[RPBE] Al, slab cut parallel to the (10-10) plane, t ≈ 7 Å, outermost Al atoms replaced with Ru (remark: doubtful): density of states within about 0.2 eV of the Fermi level = 0.820 states/eV per atom